Calculated properties

Crystal  Space group  Case  Method  Remark  Result
monoclinic hafnium oxide  No. 14  tin–carbon complex (SnHf–CO), O sublattice position coordinated by 3 Hf atoms, mean separation 2.08 Å, total spin magnetization 0 μB (charge state +2), 1 μB (charge state +1), metastable state of the +1 defect  r²SCAN  it has rearranged away from the named sites; one charge is never the lowest (negative U); this method missed its lab check  transition level above valence band (+2/+1) 3.86 eV; transition level below conduction band (+2/+1) 0.73 eV
ordered Hf₀.₅Zr₀.₅O₂  No. 7  yttrium–nitrogen complex (YZr–NO), ordered alloy, ground-state structure in each charge state  DD-r2SCAN  not checked against measurements  transition level above valence band (+2/+1) 2.00 eV; pressure coefficient of the transition level's height above the valence band (+2/+1) -1 meV/GPa; pressure coefficient of the transition level's depth below the conduction band (+2/+1) 15 meV/GPa
zinc-blende GaP  F-43m  vanadium (V, which isn't a vacancy) on Ga's site, net spin 2 μB at charge 0 and 3 μB at charge -1  DD-r2SCAN  -  transition level above valence band (0/-1) 1.64 eV; transition level below conduction band (0/-1) 0.71 eV
magnesium aluminate spinel  -  gold replacing magnesium (AuMg)  DD-RSH-CAM  spin-orbit coupling matters here, and is left out; less sure for a partly filled d or f shell; the carriers may be the host's own; a charge may not be stable; the host's gap may be too wide; this method missed its lab check  transition level above valence band (+3/+2) 0.52 eV; transition level below conduction band (+3/+2) 8.72 eV
cubic yttrium oxide  -  nitrogen–aluminum complex (NO–AlY), lowest-energy configuration for each charge state  r²SCAN  not checked against measurements  transition level above valence band (+2/0) 1.41 eV; pressure coefficient of the transition level's height above the valence band (+2/0) -20 meV/GPa; pressure coefficient of the transition level's depth below the conduction band (+2/0) 47 meV/GPa
hafnon (hafnium silicate)  -  gold replacing hafnium (AuHf)  r2SCAN with HSE06 band edges  spin-orbit coupling matters here, and is left out; less sure for a partly filled d or f shell; the host's gap may be too narrow  transition level above valence band (+1/0) 0.89 eV; transition level below conduction band (+1/0) 6.35 eV; transition level above valence band (0/-1) 1.81 eV; transition level below conduction band (0/-1) 5.44 eV; transition level above valence band (-1/-2) 2.89 eV; transition level below conduction band (-1/-2) 4.35 eV
wurtzite gallium nitride  No. 186  vacancy–beryllium complex (VN–BeGa), lowest-energy configuration for each charge state  r²SCAN  its two charges lie on unlike sites or axes; not checked against measurements  transition level above valence band (+2/0) 0.43 eV; pressure coefficient of the transition level's height above the valence band (+2/0) -37 meV/GPa; pressure coefficient of the transition level's depth below the conduction band (+2/0) 72 meV/GPa
ordered Ga₀.₂₅Al₀.₇₅P  No. 215  strontium replacing gallium (SrGa), alloy with an ordered atomic arrangement  r2SCAN with HSE06 band edges  this method missed its lab check  transition level above valence band (+1/0) 0.20 eV; transition level below conduction band (+1/0) 2.11 eV; transition level above valence band (0/-1) 0.75 eV; transition level below conduction band (0/-1) 1.55 eV
ordered In₀.₂₅Al₀.₇₅P  No. 215  barium replacing indium (BaIn), alloy with an ordered atomic arrangement  DD-RSH-CAM  this method missed its lab check  transition level above valence band (+1/0) 0.88 eV; transition level below conduction band (+1/0) 1.67 eV; transition level above valence band (0/-1) 1.12 eV; transition level below conduction band (0/-1) 1.43 eV
wurtzite AlN  P63mc  Be on Al's site next to Ti on Al's site, in its lowest form at each charge  DD-r2SCAN  not checked against measurements  transition level above valence band (0/-1) 4.47 eV; pressure coefficient of the transition level's height above the valence band (0/-1) 16 meV/GPa; pressure coefficient of the transition level's depth below the conduction band (0/-1) 28 meV/GPa
low quartz (silica)  -  nitrogen–hafnium complex (NO–HfSi), lowest-energy configuration for each charge state  HSE  its two charges lie on unlike sites or axes; not checked against measurements  transition level above valence band (+2/+1) 1.36 eV
4H-SiC  P63mc  O on C's site next to Sc on Si's site, in its lowest form at each charge  r²SCAN  not checked against measurements  transition level above valence band (+1/0) 2.03 eV; pressure coefficient of the transition level's height above the valence band (+1/0) 22 meV/GPa; pressure coefficient of the transition level's depth below the conduction band (+1/0) -20 meV/GPa
ordered In₀.₅Al₀.₅P  No. 115  iridium replacing indium (IrIn)  r2SCAN with HSE06 band edges  spin-orbit coupling matters here, and is left out; less sure for a partly filled d or f shell; a charge may not be stable  transition level above valence band (+2/+1) 0.29 eV; transition level below conduction band (+2/+1) 1.97 eV; transition level above valence band (-1/-2) 2.00 eV; transition level below conduction band (-1/-2) 0.27 eV
ordered GeSe₀.₂₅S₀.₇₅  No. 2  lithium in an interstitial position (Liᵢ), alloy with an ordered atomic arrangement  r2SCAN+rVV10 with HSE06 band edges + a hydrogenic model with r2SCAN's band mass  a lower state may be missing  transition level above valence band (+1/0) 1.59 eV; transition level below conduction band (+1/0) 0.03 eV
zinc-blende GaAs  F-43m  Rh on Ga's site, in its lowest form at each charge  DD-r2SCAN  the spin is unsure  transition level above valence band (0/-1) 0.67 eV; pressure coefficient of the transition level's height above the valence band (0/-1) 12 meV/GPa; pressure coefficient of the transition level's depth below the conduction band (0/-1) 102 meV/GPa
rock salt magnesium oxide  -  nitrogen–lithium complex (NO–LiMg), lowest-energy configuration for each charge state  DD-r2SCAN  not checked against measurements  transition level above valence band (0/-1) 2.81 eV; pressure coefficient of the transition level's height above the valence band (0/-1) 3 meV/GPa; pressure coefficient of the transition level's depth below the conduction band (0/-1) 61 meV/GPa
ordered Mg₀.₅Zn₀.₅Se  No. 115  vanadium replacing magnesium, alloy with an ordered atomic arrangement  DD-RSH-CAM  less sure for a partly filled d or f shell; this method missed its lab check  transition level above valence band (+1/0) 1.69 eV; transition level below conduction band (+1/0) 2.06 eV
θ-alumina  No. 12  hafnium–gallium complex (HfAl–GaAl), lowest-energy configuration for each charge state  HSE  its two charges lie on unlike sites or axes; not checked against measurements  transition level above valence band (+1/-1) 5.38 eV; pressure coefficient of the transition level's height above the valence band (+1/-1) 1 meV/GPa; pressure coefficient of the transition level's depth below the conduction band (+1/-1) 45 meV/GPa
ordered Mg₀.₇₅Cd₀.₂₅Te  No. 215  chlorine replacing tellurium (ClTe), alloy with an ordered atomic arrangement  DD-RSH-CAM  spin-orbit coupling matters here, and is left out; this method missed its lab check  transition level above valence band (+1/-1) 2.70 eV; transition level below conduction band (+1/-1) 0.66 eV
cubic indium oxide  -  nitrogen replacing oxygen (NO), net magnetization 1 μB (q = +2), 0 μB (q = +1)  HSE  one charge is never the lowest (negative U)  transition level above valence band (+2/+1) 1.54 eV; transition level below conduction band (+2/+1) 1.07 eV
yttrium aluminum garnet (YAG)  -  iron in an interstitial position (Feᵢ)  r2SCAN with HSE06 band edges  a lower state may be missing; less sure for a partly filled d or f shell; an unsure finite-size correction; the carriers may be the host's own; a charge may not be stable; the host's gap may be too narrow  transition level above valence band (+4/+3) 0.47 eV; transition level below conduction band (+4/+3) 5.79 eV
sinoite (disilicon dinitride oxide)  -  phosphorus–carbon complex (PSi–CN), lowest-energy configuration for each charge state  HSE  its two charges lie on unlike sites or axes; not checked against measurements  transition level above valence band (+1/0) 1.40 eV; pressure coefficient of the transition level's height above the valence band (+1/0) 7 meV/GPa; pressure coefficient of the transition level's depth below the conduction band (+1/0) 51 meV/GPa
interstitial Ir in amorphous La₂Hf₂O₇  -  mean over the most stable site of each cell  HSE06 on r2SCAN geometries  not checked against measurements; a learned potential made the glass  transition level above valence band (+3/+2) 1.83 eV; transition level above valence band (+2/+1) 2.27 eV; transition level above valence band (+1/-1) 3.16 eV
carbon (C)  No. 227  hydrogen–magnesium complex (Hᵢ–Mg_C), lowest-energy configuration for each charge state  HSE  the spin is unsure  transition level above valence band (+1/0) 1.16 eV; pressure coefficient of the transition level's height above the valence band (+1/0) -2 meV/GPa; pressure coefficient of the transition level's depth below the conduction band (+1/0) 7 meV/GPa
α-germanium  -  carbon–carbon complex (CGe–CGe), total magnetization (μB): 0 for q = -2, 1 for q = -3, metastable minimum for q = -2  HISS  the pair isn't bound at some charges; this method missed its lab check  transition level above valence band (-2/-3) 0.78 eV; transition level below conduction band (-2/-3) 0.28 eV
luzonite-type Ga₀.₇₅Al₀.₂₅As  -  zinc replacing gallium (ZnGa), alloy with an ordered atomic arrangement  r2SCAN with HSE06 band edges + a hydrogenic model with r2SCAN's band mass  this method missed its lab check  transition level above valence band (0/-1) 0.04 eV; transition level below conduction band (0/-1) 1.63 eV
ZrSiO4  I41/amd  Ti on Si's site  r2SCAN with HSE06 band edges  less sure for a partly filled d or f shell; the host's gap may be too narrow; this method missed its lab check  transition level above valence band (0/-1) 5.57 eV; transition level below conduction band (0/-1) 0.88 eV
interstitial Ti in amorphous LaAlO₃  -  mean over the most stable site of each cell  DD-PBE0 on r2SCAN geometries  not checked against measurements; a learned potential made the glass; charge or spin leaves the guest in some cells  transition level above valence band (+2/+1) 4.91 eV; transition level above valence band (+1/0) 5.57 eV
YAl₃N₄  No. 8  potassium replacing yttrium (KY), alloy with an ordered atomic arrangement  r2SCAN with HSE06 band edges  an unsure finite-size correction; the host's gap may be too narrow  transition level above valence band (+4/+3) 0.38 eV; transition level below conduction band (+4/+3) 3.33 eV
S-site Si in free-standing 1T-ZrS₂ single layer  -  -  HSE  depends on the cell's size; one charge is never the lowest in HSE06 (negative U); such values missed their lab check  transition level above valence band (0/-1) 1.96 eV; transition level below conduction band (0/-1) 0.10 eV; transition level relative to the vacuum level (0/-1) -5.15 eV
OH on Se's site in free-standing monolayer GeSe (puckered)  -  -  rev-vdW-DF2  such values missed their lab check  transition level above valence band (+1/-1) 0.49 eV; transition level below conduction band (+1/-1) 0.70 eV; transition level relative to the vacuum level (+1/-1) -4.22 eV
tetragonal zirconia  -  yttrium replacing zirconium (YZr)  DD-RSH-CAM  this method missed its lab check  transition level above valence band (+1/-1) 2.14 eV; transition level below conduction band (+1/-1) 4.50 eV